Computed values

compound, space group, functional, crystal density [g/cm³], mean NN distance [Å], average distance d_avg from Cd to the 4 nearest atoms [Å], average distance d_avg from Zn to the 4 nearest atoms [Å]
ordered Zn0.5Cd0.5Te, #115, r2SCAN, 5.655, 2.708, 2.821, 2.670